DFT results

Ir(111) (clean), band of the symmetric Si-C stretch of CH3 bonded to Si (one mode per cell) at the reacting site after the step SiHMe3 → SiMe3* + H*, 1.0 nm² cell by PBEsol (remark: not checked against measurements; the product may have lower forms) => infrared intensity (per cell, field normal to the surface) 7.7 km/mol
aqueous [WO3(C2H3NO2)(H2O)]²⁻ ion, octahedral, singlet, ligand bound by 1 O on N and 1 carbonyl O; ligand, in any protonation state: acetohydroxamate by ωB97M-V/SMD//B3LYP-D4 with 12 explicit outer waters => total intrinsic atomic orbital charge on the outer waters -0.55 e
a-In-Ga-O (cation ratio In:Ga = 1:2), Ga atom (bonded to 5 O at 1.90 to 1.99 Å), defect-free, quenched sample 6 by LAK on r2SCAN geometries (remark: such values missed their lab check; a learned potential made the glass) => quadrupole coupling C_Q of ⁷¹Ga 19.2 MHz
Ni2Al3 [P-3m1], dissolved Pt, rich limits set by the pure elements or spontaneous vacancies, ignoring other compounds by RPBE on r2SCAN geometries (remark: the same calculation in r2SCAN missed its lab check; this route is in doubt) => equilibrium activation energy of diffusion by Al vacancies, from its most stable site (Ni-rich) 2.88 eV, equilibrium activation energy of diffusion by Al vacancies, from its most stable site (Al-rich) 6.35 eV
Si0.5Ge0.5(100)-(2×1), with one Cl on each dimer atom, one impact of a neutral 50 eV Kr atom, incident along the normal, on a line that passes 0.53 Å from Cl 2.0 Å above the top and 1.22 Å from Ge at the top, slab at 0 K, at the moment of the greatest force on the projectile by PBEsol on r2SCAN geometries (remark: not checked against measurements; one trajectory, not a mean) => potential energy (relative to the slab at rest and the projectile far away) 16.17 eV
conversion of HF and Ti(OH)(OSiH3)3 to SiH3(OH) and TiF(OH)(OSiH3)2 in an aqueous medium, undissociated molecules at 1 mol/L in pure water, no explicit solvent by ωB97M-V/C-PCM//B3LYP-D4 (remark: checked against only a few measurements) => Gibbs energy of reaction at 25 °C -25.7 kJ/mol
reaction H2O2* → 2 OH* on Rh(111) precovered with 2.5 Me-amd per nm², 1.57 nm² cell, Me-amd: N,N'-dimethylacetamidinate by harmonic transition-state theory on RPBE//rev-vdW-DF2 => log10 of the forward rate constant in s⁻¹ (200 °C) 9.9, log10 of the forward rate constant in s⁻¹ (300 °C) 10.3, log10 of the forward rate constant in s⁻¹ (400 °C) 10.6, log10 of the backward rate constant in s⁻¹ (300 °C, per site at unit coverages) -8.7
reaction CH* → C* + H* on Al-terminated D023-ZrAl3(110) by harmonic transition-state theory on RPBE//rev-vdW-DF2 (remark: the surface itself rearranges) => log10 of the forward rate constant in s⁻¹ (200 °C) -4.4, log10 of the forward rate constant in s⁻¹ (300 °C) -1.4, log10 of the forward rate constant in s⁻¹ (400 °C) 0.8, log10 of the backward rate constant in s⁻¹ (300 °C, per site at unit coverages) 4.7
a-In-Zn-O (cation ratio In:Zn = 5:1), O atom (bonded to 4 In; 3.15 Å from the defect) at an O vacancy (charge +2; the missing O was bonded to 3 In; nearest metals In at 2.1 Å, In at 2.1 Å, In at 2.7 Å, Zn at 3.0 Å and In at 3.8 Å) by r2SCAN (remark: such values missed their lab check; a learned potential made the glass) => quadrupole coupling C_Q of ¹⁷O 3.42 MHz, field-gradient asymmetry η 0.62
a-In-Zn-O (cation ratio In:Zn = 2:1), In atom (bonded to 5 O; 3.68 Å from the defect) at an O vacancy (charge 0; the missing O was bonded to 3 In and 1 Zn; nearest metals In at 2.0 Å, In at 2.1 Å, In at 2.5 Å, Zn at 2.8 Å and In at 3.0 Å) by LAK on r2SCAN geometries (remark: such values missed their lab check, which had only other elements; a learned potential made the glass; it may ionize in a larger cell) => quadrupole coupling C_Q of ¹¹⁵In 190 MHz
ordered Hf0.5Zr0.5O2 [P21, no. 4], Sr atom occupying a Hf lattice site (SrHf), an ordered alloy by r2SCAN => distance from the Sr atom to its nearest neighbour, O (charge -1) 2.31 Å, displacement of the Sr atom from the lattice site (charge -1) 0.14 Å
fluorinated hexagonal (wurtzite) ZnO(10-10) with a surface F density of 11.9 nm⁻², F atom (bonded to 2 Zn of the surface) of reacted F2 (split into 2 × F (on Zn)), coverage 0.75 per nm² by HSE06 ΔSCF on r2SCAN+rVV10 geometries (remark: not checked against measurements; the surface is metastable, as it has a lower form; other products may be lower) => core-level F 1s binding-energy shift (relative to F bonded to F in gaseous F2) -5.25 eV
amorphous In2O3, O atom (bonded to 3 In; 3.07 Å from the defect) at an O vacancy (charge +2; the missing O was bonded to 3 In; nearest metals In at 2.3 Å, In at 2.4 Å, In at 3.3 Å, In at 3.4 Å and In at 4.0 Å) by HSE06 on r2SCAN geometries (remark: such values missed their lab check; a learned potential made the glass; includes a lasting rearrangement of the glass) => quadrupole coupling C_Q of ¹⁷O 4.43 MHz
W(110)-(2×1)-O surface (0.5 ML, threefold hollow sites), reaction H2 → H* + H* (dissociative adsorption), 1.13 nm² cell by r2SCAN+rVV10 (remark: not checked against measurements) => adsorption energy before reaction (negative if bound) -0.06 eV, reaction energy (from the separated reactants to the product) -1.10 eV
alpha-aluminium oxide, C atom occupying an O lattice site (CO), net spin 0 μB at charge +4 and 1 μB at charge +3 by HSE06 (remark: it has rearranged away from the named sites; the same atoms are lower as another defect; an unsure charge correction; such values missed their lab check) => emission width at 0 K (electron capture at charge +4) 0.87 eV
metathesis reaction InCl3 + BBr3 → InBrCl2 + BBr2Cl in the gas phase by ωB97M-V//ωB97X-D3(BJ) => Eckart tunneling factor at the highest transition state (100 °C) 1, Eckart tunneling factor at the highest transition state (200 °C) 1, Eckart tunneling factor at the highest transition state (300 °C) 1, Eckart tunneling factor at the highest transition state (400 °C) 1